Sr3LaAl2Ta2O12 (Pn-3m), (111) surface by r2SCAN => specific surface energy 1.12 J/m²
monoclinic HoErOs2B4 (P2_1/m, monoclinic), (10-1) surface plane by r2SCAN+rVV10 => specific surface energy 2.38 J/m²
WCoP (Pnma), (112) surface, no spin by r2SCAN+rVV10 => specific surface energy 2.32 J/m²
tetragonal Li3Cd2Zn2NbS8 (P-4, tetragonal), (101) surface plane by r2SCAN => specific surface energy 0.42 J/m²